Computed values

Q: What does HSE06 ΔSCF on r2SCAN geometries give for an O atom (neighbours In at 2.05 Å (which has 6 O), In at 2.07 Å (6 O), In at 2.29 Å (5 O), In at 2.50 Å (4 O); 3.19 Å from the defect) at an O vacancy holding one H (charge -1; as H on metal; the missing O was bonded to 2 In and 2 Zn; nearest metals In at 1.4 Å, In at 2.3 Å, Zn at 2.4 Å, Zn at 3.1 Å and Zn at 3.1 Å) in a-In–Ga–Zn–O with cation ratio In:Ga:Zn = 2:1:3 (remark: not checked against measurements; a learned potential made the glass; it may ionize in a larger cell; metals trap two of the electrons, and in HSE06 such forms are almost never as stable as charge +1; without the cell's charged background, about 0.2 eV higher per unit of positive charge)?
A: The O 1s chemical shift in binding energy, referenced to the average of all O sites in the defect-free film is -0.74 eV.

Task: estimate the r²SCAN result for one N atom captured by the Nb monovacancy in NbAl₃ (I4/mmm) (N next to 5 Al).
Answer: Bader charge on N -2.64 e and QTAIM atomic basin volume of N 17.0 Å^3

Task: estimate the LAK on r2SCAN geometries result for GaSb:Sn (F-43m, N_Sn = 5.5×10²⁰ cm⁻³, 3.12% of Sb sites) (periodic array of neutral dopants, at the undoped r2SCAN+rVV10 lattice, no spin-orbit coupling) (remark: not checked against measurements).
Answer: ΔEC on doping, lowest sublevel of the split edge 0.044 eV, fraction of conduction-band-edge spectral weight in the lowest of the split levels 88 %, E(2nd-lowest split CBM level, doped) − E_CBM(undoped) 0.255 eV and spectral weight of the second-lowest sublevel of the split CBM 11 %

Task: estimate the r²SCAN result for F trapped at a vacancy of N in V2N (P-31m) (the lowest of the inequivalent N sites, F next to 6 V, including the vacancy's formation, F taken from F2 gas, removed N referred to the pure element) (remark: not checked against measurements).
Answer: solution energy without ZPE correction 1.91 eV and solution energy E_sol including zero-point energy 1.94 eV

Task: estimate the r2SCAN+rVV10 result for a Cl atom (in Cl3HOW; bonded to W; one of 3 alike) of the adsorbed product of the step O-WCl4* + H2O → O-WCl3(OH)* + HCl (earlier: WCl5 binds at O-H and loses Cl as HCl) on hydroxylated alpha-phase Al₂O₃ (0001) with 15.3 × 10¹⁴ bridging OH groups per cm² (coverage 0.73 per nm²) (remark: the product may have lower forms).
Answer: bond length d(Cl-W) 2.39 Å and height h above the top non-H atom of the adsorbate-free slab 2.7 Å

Q: What does r2SCAN+rVV10 on rescaled r2SCAN geometries give for F bound to a monovacancy in Zr (P6₃/mmc) (F next to 5 Zr) (remark: not checked against measurements)?
A: The interstitial F–vacancy binding energy without zero-point correction (positive = attractive) is 0.55 eV and the zero-point-corrected vacancy binding energy E_bind of interstitial F (ZPE from r2SCAN, positive when binding is favorable) is 0.55 eV.

Q: What does r2SCAN-D4//ωB97X-D3(BJ) give for the gas-phase abstraction Ru(cod)(CO)3 + Cl → Ru(cyclo[CH2CH2CHCHCH2CHCHCH])(CO)3 + HCl (cod: 1,5-cyclooctadiene) (remark: the same calculation in ωB97M-V missed its lab check on activation energies)?
A: The ΔH‡ (298 K, doublet path, vs. separated reactants) is -88.6 kJ/mol.

Task: estimate the rev-vdW-DF2 result for IrF6 adsorbed on Ir(211) precovered with 7.3 CO per nm² (1.09 nm² cell) (remark: the layer has a lower arrangement that the search missed).
Answer: sum of net atomic Bader charges over the adsorbate -1.19 e, adsorption-induced work function shift Δφ 0.89 eV and highest-frequency harmonic mode of the adsorbate 632 cm-1